With r²SCAN+rVV10, we obtain for NaTaBr6 (No. 148) an average Bader volume of Na of 9.7 Å³, an average Bader volume of Ta of 12.1 Å³ and an average Bader volume of Br of 36.1 Å³.
Calculations on Ta2S3 (No. 182) with r2SCAN yield an average Bader volume of Ta of 13.6 Å³ and an average Bader volume of S of 21.2 Å³.